DFT results

* Ba₂CeSnO₆ [P4/mmm]: MACE-MPA-0 (machine-learned potential) ΔH_f -2.82 eV per atom
* Mg₃HgGe₂Se₈ [C2]: WC (remark: doubtful: it includes the strain energy of another functional's geometry) ΔH_f -0.63 eV per atom
* InGa₅Al₂Se₈ [P3m1]: DFT (PBE) (remark: doubtful: it includes the strain energy of another functional's geometry) ΔH_f -0.59 eV per atom
* ScAlNb₂O₈ [C222]: DFT (PBEsol) ΔH_f -3.01 eV per atom